phonons at Γ and the response to a field (r²SCAN) gives Cd4ZnSe5 in R3m a static permittivity entered in the AMSET transport calculation of 10.2 and an effective polar optical phonon energy of 26 meV.